Computed values

Task: estimate the DFT (PBEsol) result for Mg replacing Zn in Cu1 Hf1 Zn1 (No. 157) (substituted fraction x = 1/9).
Answer: density of states within about 0.4 eV of the Fermi level 0.633 states/eV per atom

Task: estimate the r2SCAN+D3(BJ) result for a neutral Te vacancy (site 4 of 4) in InSb4Te7 (P-3m1) (36-atom cell).
Answer: density of states within about 0.4 eV of the Fermi level 0.271 states/eV per atom

Task: estimate the DFT (PBEsol) result for Ag replacing Ni (next to 3 Ge, 3 Ni, 1 Pt and 3 Si) in Ge3 Ni5 Pt3 Si5 (No. 8) (substituted fraction x = 1/10).
Answer: density of states within about 0.4 eV of the Fermi level 0.321 states/eV per atom

Q: What does HSE06 hybrid DFT give for Ti2Ga5 (P4/mbm)?
A: The density of states within about 0.4 eV of the Fermi level is 0.436 states/eV per atom.